baylissite (K₂Mg(CO₃)₂·4H₂O), (101̄) surface plane, H-terminated, with H, O₂H₂, O and KC beneath, from the bulk band edges
functional: DFT-HSE06
E_vac − E_CBM: -0.28 eV

tetragonal Ta₃Pd₂ (103) in I4/mmm, Ta-terminated, with Pd beneath
functional: DFT-r2SCAN
electron work function: 4.03 eV